With r²SCAN+rVV10, we obtain for the (0 1 0) face of monoclinic Tb₅Se₆ (C2/m, monoclinic) a surface energy σ of 0.68 J m⁻².

Calculations on the (0 0 1) face of tetragonal LaZrPt (P4/nmm, tetragonal) with DFT (r2SCAN) yield a surface energy σ of 0.98 J m⁻².

With r²SCAN+rVV10, we obtain for the (101̄0) face of trigonal Cs₃P₂I₉ (P3̄m1, trigonal) a surface energy σ of 0.19 J m⁻².

Calculations on the (110) surface of Sm2Pd5Cu5 (Cmmm) with DFT (r2SCAN) yield a surface energy σ of 1.48 J m⁻².